First-principles data

melt-quenched amorphous InGaZnO4 (quench rate 270 K/ps), O atom (bonded to 2 Ga and 2 Zn; 3.85 Å from the defect) at interstitial H (charge +1; as a hydroxyl; nearest metals Ga at 2.3 Å, Zn at 2.5 Å, Zn at 2.6 Å, Ga at 2.6 Å and Zn at 2.8 Å) / r2SCAN (remark: not checked against measurements; a learned potential made the glass; includes a lasting rearrangement of the glass; without the cell's charged background, about 0.2 eV higher per unit of positive charge; with the core hole its sign may differ) / initial-state contribution to the O 1s binding energy shift from the average over O atoms in the defect-free film: 0.94 eV / change in the atom's initial-state O 1s binding energy on introducing the defect: 0.12 eV